r2SCAN on HSE06 geometries run on 4H-carborundum, nearest-neighbor Be_Si–B_Si pair, 4H polytype, charge 0, spin 1/2, on the hexagonal site of Si and the hexagonal site of Si, about C1 symmetry, nucleus: Si with 4 C at 1.87 to 1.90 Å, 1.87 Å from the atom with the most spin (remark: the cell is far too small for this state; the isotropic part lacks core polarization) finished: ²⁹Si isotropic hyperfine coupling constant = 8.39 MHz, axial spin-dipolar term b of the ²⁹Si A-tensor (A∥ = a_iso + 2b) = -0.44 MHz